Calculated properties

Task: estimate the r2SCAN result for Al₉Sr₅ (No. 166).
Answer: wavelength (dip in reflectance) 650 nm and reflectance (dip in reflectance) 53 %

Task: estimate the r²SCAN+rVV10 result for PTeY₂ (No. 160).
Answer: wavelength (dip in reflectance) 500 nm and reflectance (dip in reflectance) 28 %

Q: What does r2SCAN give for YCuP2 (Fmm2)?
A: The wavelength (dip in reflectance) is 620 nm and the reflectance (dip in reflectance) is 40 %.

Q: What does r2SCAN give for OSc₃Zr (No. 123)?
A: The wavelength (dip in reflectance) is 510 nm and the reflectance (dip in reflectance) is 42 %.

Task: estimate the r²SCAN+rVV10 result for Ba6NiPt2 (C2/m).
Answer: wavelength (dip in reflectance) 410 nm and reflectance (dip in reflectance) 23 %

Task: estimate the r2SCAN result for Fe₄InZr (No. 216).
Answer: wavelength (dip in reflectance) 740 nm and reflectance (dip in reflectance) 52 %

Q: What does r2SCAN give for Ba₂PtSn₄Zn₃ (No. 115)?
A: The wavelength (dip in reflectance) is 720 nm and the reflectance (dip in reflectance) is 48 %.

Q: What does r2SCAN give for Ga₄NiRhY₂ (No. 38)?
A: The wavelength (dip in reflectance) is 720 nm and the reflectance (dip in reflectance) is 53 %.

Q: What does r2SCAN give for HfMg₂N₄Ta (No. 10)?
A: The wavelength (dip in reflectance) is 630 nm and the reflectance (dip in reflectance) is 7 %.

Q: What does r2SCAN give for HfTi₂Zn₃ (No. 164)?
A: The wavelength (dip in reflectance) is 450 nm and the reflectance (dip in reflectance) is 47 %.

Task: estimate the r2SCAN result for Ir₂Te₂Y₇ (No. 44).
Answer: wavelength (dip in reflectance) 500 nm and reflectance (dip in reflectance) 35 %

Task: estimate the r2SCAN result for Mg4Zn3Ga4 (P2/m).
Answer: wavelength (dip in reflectance) 660 nm and reflectance (dip in reflectance) 75 %